Calculated properties

Se (C2/m, #12), at 8 GPa / LDA (VWN) (remark: doubtful: it includes the strain energy of another functional's geometry) / ΔH relative to R-3m: -10.91 meV/atom